Simulation summary

crystal & symmetry & system & theory & calculated smallest direct gap [eV] \\
\hline
Pb3Cd2Te5 & R-3m & - & HSE06 & 1.099 \\
C38H40Cl6N6O2S2 & P-1 & at 0.5 GPa & AM05 & 0.609 \\